DFT results

Within r²SCAN, Sc₁₁Al₂Ge₈ in I4/mmm is found to have a states at the Fermi level per eV per atom of its element (Sc 3d) of 0.91, a states at the Fermi level per eV per atom of its element (Al 3p) of 0.26, a states at the Fermi level per eV per atom of its element (Ge 4s) of 0.009 and a states at the Fermi level per eV per atom of its element (Ge 4p) of 0.12.
Ag5As in Cm was studied in r²SCAN, where its states at the Fermi level per eV per atom of its element (Ag 4d) equals 0.037, its states at the Fermi level per eV per atom of its element (As 4s) equals 0.046 and its states at the Fermi level per eV per atom of its element (As 4p) equals 0.43.
Pd6Sb2As in P-62m was studied in r²SCAN, where its states at the Fermi level per eV per atom of its element (Pd 4d) equals 0.44, its states at the Fermi level per eV per atom of its element (Sb 5s) equals 0.18, its states at the Fermi level per eV per atom of its element (Sb 5p) equals 0.60, its states at the Fermi level per eV per atom of its element (As 4s) equals 0.14 and its states at the Fermi level per eV per atom of its element (As 4p) equals 0.73.
Y2ReC2 in Pnma was studied in r²SCAN, where its states at the Fermi level per eV per atom of its element (Y 4d) equals 0.46, its states at the Fermi level per eV per atom of its element (Re 5d) equals 0.44 and its states at the Fermi level per eV per atom of its element (C 2p) equals 0.13.
Y3GaS in P21/m was studied in r2SCAN+rVV10, where its states at the Fermi level per eV per atom of its element (Y 4d) equals 0.63, its states at the Fermi level per eV per atom of its element (Ga 4s) equals 0.008, its states at the Fermi level per eV per atom of its element (Ga 4p) equals 0.28 and its states at the Fermi level per eV per atom of its element (S 3p) equals 0.036.
Within r²SCAN, ScHf₂P in Cmcm is found to have a states at the Fermi level per eV per atom of its element (Sc 3d) of 0.55, a states at the Fermi level per eV per atom of its element (Hf 5d) of 0.61 and a states at the Fermi level per eV per atom of its element (P 3p) of 0.052.
NbVRh in Imma was studied in r²SCAN, where its states at the Fermi level per eV per atom of its element (Nb 4d) equals 1.25, its states at the Fermi level per eV per atom of its element (V 3d) equals 0.93 and its states at the Fermi level per eV per atom of its element (Rh 4d) equals 0.48.
Within r²SCAN, ScMnRuSi2 in I-4m2 is found to have a states at the Fermi level per eV per atom of its element (Sc 3d) of 0.45, a states at the Fermi level per eV per atom of its element (Mn 3d) of 0.26, a states at the Fermi level per eV per atom of its element (Ru 4d) of 0.43 and a states at the Fermi level per eV per atom of its element (Si 3p) of 0.13.